Computed values

Q: What does WC give for tetragonal ZnCuZrSc (#99) (in the unit cell of ScZrAuZn)?
A: The density of states within about 0.2 eV of the Fermi energy is 1.272 states/eV per atom and the average vF is 1.800 10⁵ m/s.

Q: What does optB88-vdW give for orthorhombic FeReB2 (#38)?
A: The density of states within about 0.2 eV of the Fermi energy is 0.615 states/eV per atom, the average vF is 3.313 10⁵ m/s, the spin polarisation near the Fermi level is -39.88 % and the largest on-site spin moment is 1.475 Bohr magnetons.

Task: estimate the GGA-PBEsol result for hexagonal Cu2Pt3La (#191).
Answer: density of states within about 0.2 eV of the Fermi energy 0.491 states/eV per atom, G_Hill 76.61 GPa, VRH Young's modulus 200.5 GPa, c11 285.8 GPa, c12 125.7 GPa and c13 111.6 GPa

Task: estimate the GGA-PBEsol result for Ti5Ir (P4/mmm).
Answer: density of states within about 0.2 eV of the Fermi energy 1.245 states/eV per atom, G_Hill 61.62 GPa, VRH Young's modulus 161.5 GPa, c11 237.7 GPa, c12 96.08 GPa and c13 117.4 GPa

Q: What does HISS+SOC give for PtCu (P4/nmm)?
A: The density of states within about 0.2 eV of the Fermi energy is 0.342 states/eV per atom and the average vF is 8.198 10⁵ m/s.

Q: What does r²SCAN give for trigonal ZrHfS2Te2 (#164) (+0.5% isotropic strain within the (0001) plane)?
A: The density of states within about 0.2 eV of the Fermi energy is 0.267 states/eV per atom.

Q: What does OFR2 give for orthorhombic AlRu3Ta2 (#65)?
A: The density of states within about 0.2 eV of the Fermi energy is 0.643 states/eV per atom.

Task: estimate the r²SCAN result for trigonal In3NAsSb (#156) (uniaxial strain ε = -1% along [1-100]).
Answer: density of states within about 0.2 eV of the Fermi energy 0.164 states/eV per atom, ρ0λ averaged over transport directions 67.24 10⁻¹⁶ Ω m², E_strain 0.341 meV atom⁻¹ and axial stress under uniaxial loading (tensile positive) -0.467 GPa

Task: estimate the AM05 result for cubic AlIrV6 (#200).
Answer: density of states within about 0.2 eV of the Fermi energy 0.942 states/eV per atom

Q: What does r2SCAN+SOC give for monoclinic ordered Ga0.25In0.75As (#10) (P = 6 GPa)?
A: The density of states within about 0.2 eV of the Fermi energy is 0.328 states/eV per atom.

Q: What does GGA-PBEsol give for MoSi2-type AlAu2 (I4/mmm)?
A: The density of states within about 0.2 eV of the Fermi energy is 0.238 states/eV per atom and the average vF is 11.50 10⁵ m/s.

Q: What does r2SCAN+rVV10 give for rhombohedral NiAl (#166)?
A: The density of states within about 0.2 eV of the Fermi energy is 0.389 states/eV per atom and the average vF is 6.460 10⁵ m/s.

Task: estimate the HSE result for V2Pt (Fmmm) (on the lattice of V2Ni).
Answer: density of states within about 0.2 eV of the Fermi energy 0.663 states/eV per atom and average vF 4.928 10⁵ m/s

Q: What does HSE give for TiS (P-6m2)?
A: The density of states within about 0.2 eV of the Fermi energy is 0.104 states/eV per atom.

Task: estimate the rVV10 result for trigonal ZrHfSe3Te (#156) (+2% equibiaxial strain in (0001), other strain components zero).
Answer: density of states within about 0.2 eV of the Fermi energy 0.167 states/eV per atom, E_strain 7.292 meV atom⁻¹ and avg. in-plane stress (+ = tension) 2.139 GPa

Task: estimate the r²SCAN result for monoclinic SnSi4Ge2C (#6).
Answer: density of states within about 0.2 eV of the Fermi energy 0.103 states/eV per atom

Task: estimate the HSE result for cubic MoTa2Nb (#225).
Answer: density of states within about 0.2 eV of the Fermi energy 0.933 states/eV per atom and average vF 6.908 10⁵ m/s

Q: What does r2SCAN+rVV10 give for hexagonal InAuTi (#194)?
A: The density of states within about 0.2 eV of the Fermi energy is 0.850 states/eV per atom.

Task: estimate the r2SCAN-L result for trigonal Lu2C (#164).
Answer: density of states within about 0.2 eV of the Fermi energy 0.646 states/eV per atom and average vF 2.306 10⁵ m/s

Task: estimate the v2-sregTM result for hexagonal Au2ZrMg (#194).
Answer: density of states within about 0.2 eV of the Fermi energy 0.482 states/eV per atom

Task: estimate the LAK result for orthorhombic SnCu2Te3 (#44) (+0.8% isotropic strain within the (001) plane).
Answer: density of states within about 0.2 eV of the Fermi energy 0.074 states/eV per atom

Task: estimate the LDA result for tetragonal TiSi (#123) (in the unit cell of TiAl) (remark: doubtful).
Answer: density of states within about 0.2 eV of the Fermi energy 0.556 states/eV per atom

Q: What does HSE give for cubic Cu4PdZr (#216)?
A: The density of states within about 0.2 eV of the Fermi energy is 0.295 states/eV per atom, the G_Hill is 49.32 GPa, the VRH Young's modulus is 133.4 GPa, the c11 is 229.2 GPa, the c12 is 111.3 GPa and the c44 is 43.77 GPa.

Task: estimate the LDA result for Ag2Au (I4/mmm).
Answer: density of states within about 0.2 eV of the Fermi energy 0.291 states/eV per atom and average vF 11.46 10⁵ m/s